Computed values

CoIrPdNi₅Si₈ (Pm) by DFT-LDA (remark: doubtful: it includes the strain energy of another functional's geometry) => E_f -0.6 eV atom⁻¹